Computed values

According to rev-vdW-DF2, the reaction Co(CH3C(O)CC(CH3)O)(acac)2* → Co(acac)2* + CH3C(O)CC(CH3)O* on Co/Si-terminated CoSi2(110) (acac: acetylacetonate) (remark: the barrier may be too low, as DFT didn't follow the whole path; the saddle is mainly another motion than the bond's breaking) has a Co-O distance in the transition state (breaking bond) of 2.95 Å, a magnitude of the transition state's imaginary frequency (rigid slab) of 81 cm-1, a net Bader charge on the adsorbate in the transition state of -3.58 e and a zero-point correction to the forward barrier of 0.00 eV.
At the DFT-PBEsol level, Ga-doped polar orthorhombic ZrO2 (Pca2₁) with Ga on 6.25% of cation sites and charge-compensating vacancies on 1.56% of O sites (clamped to the polar phase's (001) plane at -1% biaxial strain, in its own lowest orientation, one quasi-random Zr30Ga2O63 cell) (remark: not checked against measurements) shows an energy relative to the polar Pca21 film of 0.0 meV per formula unit.
According to r2SCAN with semicore states, a Ga atom (bonded to 4 O at 1.80 to 1.88 Å) in In-Ga-Zn oxide (amorphous, 1:4:1 metal atomic ratio) (defect-free, quenched sample 5) (remark: such values missed their lab check; a learned potential made the glass) has a quadrupole coupling C_Q of ⁷¹Ga of -18.4 MHz.
At the r2SCAN + T-matrix and Boltzmann transport level, Bi on Ga's site in β-Ga2O3 (space group C2/m) (octahedral Ga site, neutral, 1e20 defects/cm³) (remark: this method missed its lab check) shows a mean phonon-defect scattering rate from the force-constant change alone (1.5 THz) of 7.4 ns⁻¹, a mean phonon-defect scattering rate from the force-constant change alone (2 THz) of 110 ns⁻¹, a mean phonon-defect scattering rate from the force-constant change alone (3 THz) of 69 ns⁻¹, a mean phonon-defect scattering rate from the force-constant change alone (4 THz) of 87 ns⁻¹ and a mean phonon-defect scattering rate from the force-constant change alone (6 THz) of 65 ns⁻¹.
At the harmonic transition-state theory on RPBE//rev-vdW-DF2 level, the reaction chd* → cyclo[CH2CHCHCHCHCH]* + H* on Rh(111) precovered with 1.3 hfac per nm² (1.57 nm² cell, chd: 1,3-cyclohexadiene, hfac: hexafluoroacetylacetonate) (remark: any barrier to entering the layer is left out; may be too fast, as any rise to the separated fragments isn't counted) shows a log10 of the reaction probability per collision from the gas (300 °C, if the layer doesn't block it) of -0.8.
According to B2GP-PLYP-D3(BJ)//ωB97X-D3(BJ), the gas-phase ion-pair formation e⁻ + MgH(NEt2) → MgH⁻ + NEt2⁺ (rearranged) + e⁻ (remark: not checked against measurements) has a thermochemical threshold energy at 0 K of 7.43 eV.
At the TASK on r2SCAN geometries level, α-Ga2O3 (R-3c) with W on 3.12% of the Ga sites (1.3×10²¹ cm⁻³) (periodic array of neutral dopants, at the undoped r2SCAN lattice, site symmetry 3, no spin-orbit coupling) (remark: not checked against measurements; one dopant per cell can't show mixed charge states) shows a number of free carriers per dopant in the host's bands of 0.00.
At the HSE06 (partly with r2SCAN force constants) + T-matrix and Boltzmann transport level, an interstitial nitrogen atom (N_i) in wurtzite BeO (space group P6_3mc) (charge -1, no free-carrier scattering, 1e20 defects/cm³, averaged over directions) (remark: the same calculation in r2SCAN missed its lab check on dopants that give free carriers; the defect's scattering is probably a little low) shows a lattice thermal conductivity at 300 K (with only the defect's force-constant change, as if it had no mass) of 168 W/(m K).
At the RPBE on rescaled r2SCAN geometries level, an isolated 1.75 nm thick (100) slab of CoSi (space group P2_13) (32 atomic layers, both faces Co/Si-terminated and cut 0.87 Å above the next Co/Si layer, with 5.2 O atoms/nm² adsorbed in an ordered layer on the top face) (remark: this method missed its lab check on elements' work functions) shows a work function (mean of the top and bottom faces) of 4.76 eV.
At the DFT-PBEsol level, an ordered substitutional alloy with Si occupying 1/8 of the In sites in InP (space group F-43m) (neutral In7SiP8 cell of symmetry F-43m, in shear on (111) along [11-2], other stresses relaxed) shows a true shear stress (at 21% shear strain) of 2.41 GPa, a true shear stress (at 24.5% shear strain) of 2.67 GPa, a true shear stress (at 28% shear strain) of 2.84 GPa, a true shear stress (at 31.5% shear strain) of 2.90 GPa and a true shear stress (at 35% shear strain) of 2.85 GPa.
According to PBEsol on HSE06 geometries, the strontium–strontium complex (SrHf–SrHf) in polar orthorhombic HfO2 (space group Pca2_1) (charge 0, spin 1, about C1 symmetry, nucleus: O with 1 O at 2.07 Å and 4 Hf at 2.16 to 2.27 Å, 2.07 Å from the atom with the most spin) (remark: the electron may be partly the host's own) has an isotropic ¹⁷O hyperfine coupling a of -28.7 MHz, an axial ¹⁷O hyperfine coupling b (A∥ = a + 2b) of -26.4 MHz, a quadrupole coupling eQVzz/h of ¹⁷O of -5.08 MHz and a net spin on the atom (in its Voronoi cell) of 0.333 electrons.
According to HSE06-D3(BJ)//r2SCAN+rVV10 with a CCSD(T) cluster correction, the etch step (*Si)GeBr3 + H(g) → *Si• + GeHBr3(g) (H• breaking the last Ge-Si back bond, from the Ge side) on Si(111) with one H on each top Si atom (1.15 nm² cell) (remark: this method missed its lab check on barriers; semilocal DFT tends to lower or remove radicals' barriers) has an activation barrier (from the adsorbed state) of 0.45 eV and a transition-state energy (relative to the separated reactants) of 0.44 eV.
At the r2SCAN+rVV10//rev-vdW-DF2 level, the reaction Ti(CH3)Cl3(g) + 2/3 Si3H8(g) → TiSi2(s) + 2/3 H2(g) + CH4(g) + 3 HCl(g) (remark: this method missed its lab check, putting depositions too far uphill) shows an electronic reaction energy of 1.00 eV, a reaction free energy with each gas at 1 bar (200 °C) of -0.41 eV, a reaction free energy with each gas at 1 bar (300 °C) of -0.70 eV and a reaction free energy with each gas at 1 bar (400 °C) of -0.99 eV.
At the DFT-r2SCAN level, the hydrogen–nitrogen complex (H_i–N_O) in bixbyite In2O3 (net spin 0 μB at charge +2 and 1 μB at charge +1, in a metastable form at charge +2) (remark: one charge is never the lowest (negative U); one vibration describes it poorly; from an extrapolated curve; such values missed their lab check) shows a Huang Rhys factor (charge +2, from the geometry of charge +1) of 23 and a Huang Rhys factor (charge +1, from the geometry of charge +2) of 79.
According to PBEsol ΔSCF on r2SCAN+rVV10 geometries, a Ta atom (in Cl4Ta; bonded to 4 Cl, and to 2 O of the surface) of reacted TaCl5 (split into Cl4Ta (on O and Zn) and Cl (on Zn)) on hydroxylated w-ZnO(0001) with a bridging OH coverage of 5.6 nm⁻² (coverage 0.92 per nm²) (remark: not checked against measurements; the slab has an unscreened polarization field; other products may be lower; less sure, as electrons probably drifted into a level that the hole pulls down; less sure for a transition metal in a compound) has a core-level Ta 4f7/2 binding-energy shift (relative to Ta bonded to 5 Cl in gaseous TaCl5) of -4.24 eV.
According to rev-vdW-DF2//r2SCAN+rVV10, a neutral S atom on Si's site in clean Si(001)-2×1, with its top layer of As (2.36 nm² cell) (remark: r2SCAN+rVV10 missed its lab check; includes a rearrangement of the surface; may include the trapping of the dopant's carrier) has a segregation energy from the ninth atomic layer to the second atomic layer (negative if favourable) of -0.29 eV, a segregation energy from the ninth atomic layer to the third atomic layer (between the dimer rows) (negative if favourable) of 0.01 eV and a segregation energy from the ninth atomic layer to the third atomic layer (under a dimer row) (negative if favourable) of -0.15 eV.